{"formula": "HgMg5STe5", "sg": "Pmm2", "case": "constrained to the Cd5HgSTe5 lattice", "xc": "MVS", "harmonic mean of the directional hole effective masses [m₀]": 0.650}
{"formula": "FeHf3Ni2", "sg": "P4/mmm", "xc": "PBEsol+DMFT", "largest lasting magnetic moment of any d shell in the paramagnetic regime [μB]": 0.319, "largest instantaneous d-shell magnetic moment [μB]": 1.670, "quasiparticle mass enhancement 1/Z": 1.260}
{"formula": "Ca2CuF8", "sg": "C2/m", "xc": "GAM", "calculated band gap E_g [eV]": 0.00}
{"formula": "C3H5N9", "sg": "P-1", "case": "+2% biaxial strain in the (001) plane", "xc": "r²SCAN+D3(BJ)", "remark": "doubtful", "harmonic mean of the directional hole effective masses [m₀]": 5.510}
{"formula": "Ti2Pd2GaSb", "sg": "Pmm2", "xc": "r2SCAN meta-GGA", "V/N [A^3/atom]": 18.6}
{"formula": "Ge2C", "sg": "C2221", "xc": "r2SCAN meta-GGA", "average DOS within approximately ±0.4 eV of the Fermi level [states/eV per atom]": 0.055, "polycrystalline shear modulus in the Voigt-Reuss-Hill approximation [GPa]": 93.84, "E_Hill [GPa]": 220.5, "Poisson's ratio (Voigt–Reuss–Hill average)": 0.175, "longitudinal sound speed in the polycrystalline material [km/s]": 6.261, "transverse acoustic velocity v_T in polycrystalline form [km/s]": 3.929}
{"formula": "Ag4Ni5", "sg": "I4/mmm", "case": "constrained to the Pd5Ag4 lattice", "xc": "DFT (PBEsol)", "optical reflectance for 589 nm light [%]": 58.36, "n(589 nm)": 2.081, "imaginary part of the refractive index at 589 nm": 3.240, "n(193 nm)": 1.040, "imaginary part of the refractive index at 193 nm": 1.532}
{"formula": "trimanganese dinitride", "sg": "I4/mmm", "case": "(001) in-plane biaxial strain of +2%", "xc": "PET-OMat-S (machine-learned potential)", "remark": "not the ground state", "strain energy per atom [meV per atom]": 7.645, "mean biaxial stress (tension positive) [GPa]": 5.344}
{"formula": "CoIr4Ru3", "sg": "Amm2", "xc": "SevenNet-l3i5 (machine-learned potential)", "remark": "without LO-TO splitting", "highest phonon wavenumber at q = 0 (without LO–TO splitting) [cm⁻¹]": 222}
{"formula": "cubic barium metatitanate", "sg": "Pm-3m", "case": "shear strain of +1.5% between the [001] and [110] directions", "xc": "DFT (PBEsol)", "strain energy per atom [meV per atom]": 1.097, "shearing stress (τ) [GPa]": 1.877}
{"formula": "AuIn2Ni2Pd", "sg": "Cmmm", "xc": "DFT (PBEsol)", "formation energy from the elements [eV atom⁻¹]": -0.11}
{"formula": "C10H22Cl4Se2Sn", "sg": "C2/c", "case": "at a pressure of 2 GPa", "xc": "rVV10", "calculated band gap E_g [eV]": 2.40}